Simulation summary

With r²SCAN, we obtain for the (14-50) surface of IrBaF6 (R-3) (terminated by F (out of BaIrF2), with a half-occupied layer of F, a half-occupied layer of F, BaIrF (out of BaIrF2) and 2 F beneath) a site-projected magnetic moment of the outermost Ir atoms of 0.54 Bohr magnetons. Calculations on the (10-1) surface of double perovskite UNiSr2O6 (terminated by a half-occupied layer of O, with a half-occupied layer of O and O beneath) with r2SCAN+U yield a site-projected magnetic moment of the outermost Ni atoms of 1.59 Bohr magnetons. With r²SCAN, we obtain for the (010) surface of Sn3CoMn2 (Cmmm) (terminated by a half-occupied layer of CoSn, with Sn beneath) a site-projected magnetic moment of the outermost Co atoms of 1.75 Bohr magnetons and a site-projected magnetic moment of the outermost Mn atoms of 3.58 Bohr magnetons. Calculations on the (001) surface of Nd2CoS2O14Te2 (P-1) (terminated by a half-occupied layer of Co, with O beneath) with r2SCAN+U (remark: 4f moments left out) yield a site-projected magnetic moment of the outermost Co atoms of 2.41 Bohr magnetons. With r²SCAN, we obtain for the (001) surface of FeTi2Si2 (C2/m) (Ti-terminated, with Si beneath) a site-projected magnetic moment of the outermost Fe atoms of 1.25 Bohr magnetons. With r²SCAN, we obtain for the (100) surface of CeOs4B4 (P42/n) (ending in B over B and Os) a site-projected magnetic moment of the outermost Ce atoms of 0.83 Bohr magnetons. With r2SCAN+U, we obtain for the (0001) surface of Ba3CoSb2O9 (P63/mmc) (ending in half a plane of Co over BaO3) a site-projected magnetic moment of the outermost Co atoms of 2.36 Bohr magnetons. Calculations on the (001) surface of Ru2O5 (C2/c) (O-terminated, with O beneath) with r²SCAN yield a site-projected magnetic moment of the outermost Ru atoms of 0.37 Bohr magnetons. Calculations on the (001) surface of Mo3Ba4O10 (I4/mmm) (O-terminated, with Ba beneath) with r²SCAN yield a site-projected magnetic moment of the outermost Mo atoms of 0.89 Bohr magnetons. Calculations on the (100) surface of Cu4FeGe2S7 (C2) (ending in CuS over CuS and GeS) with r²SCAN yield a site-projected magnetic moment of the outermost Fe atoms of 3.21 Bohr magnetons. Calculations on the (101) surface of Ti2GdO5 (Pbam) (Ti-terminated, with GdO2, pattern: 1 of 2 that end so beneath) with r2SCAN+U yield a site-projected magnetic moment of the outermost Gd atoms of 6.84 Bohr magnetons and a site-projected magnetic moment of the outermost Ti atoms of 0.43 Bohr magnetons. With r2SCAN+U, we obtain for the (100) surface of MoSr2O4 (Pbca) (terminated by a half-occupied layer of O, with Sr2MoO2 beneath) a site-projected magnetic moment of the outermost Mo atoms of 0.86 Bohr magnetons.